Computed values

Within r2SCAN, Cs2Cu2Cd2SeS3 in Cm (remark: doubtful: the cell and its end members may not have kept one structure) is found to have an energy of mixing from CsCuCdSe2 and CsCuCdS2 in the Cmme structure of 1.538 meV/atom.